compound & symmetry & case & functional & density of states within about 0.2 eV of the Fermi level [states/eV per atom] \\
\hline
(010) PtPd5Si3 surface & Amm2 & 5.6 Å film & r2SCAN meta-GGA & 0.275 \\